First-principles data

formula  space group  case  theory  result
CoMoB  Pnma, #62  neutral vacant B site, boron-rich environment  r²SCAN  unrelaxed formation energy E_f 2.99 eV
Bi2Zn2Ba2O  P6_3/mmc, #194  neutral vacant Bi site, bismuth-rich environment  r2SCAN+rVV10  unrelaxed formation energy E_f 2.84 eV
InSbS  C2/m, #12  neutral vacant Sb site, antimony-rich environment  r2SCAN+rVV10  unrelaxed formation energy E_f 2.30 eV; change in net magnetisation 1 μ_B
SnAg3P7  P2_1/m, #11  neutral vacant Sn site, tin-rich environment  r²SCAN  unrelaxed formation energy E_f 3.08 eV; change in net magnetisation 0.0 μ_B
Cu3Mg2SbO6  R-3c  neutral O vacancy, O-rich  r²SCAN  unrelaxed formation energy E_f 5.08 eV; change in net magnetisation 0.0 μ_B
L21 AlZrPd2  -  neutral vacant Pd site, palladium-rich environment  r²SCAN  unrelaxed formation energy E_f 1.84 eV; change in net magnetisation 0.0 μ_B
cubic titanium disulfide  Fd-3m, #227  neutral vacant S site, sulfur-rich environment  r²SCAN  unrelaxed formation energy E_f 2.96 eV; change in net magnetisation 0.0 μ_B
Ir3MnCa2Ge4  P-4m2, #115  neutral vacant Ge site, 1d site (0, 0, 0.5), under Ge-rich conditions  r²SCAN  unrelaxed formation energy E_f 1.86 eV; change in net magnetisation 0.6 μ_B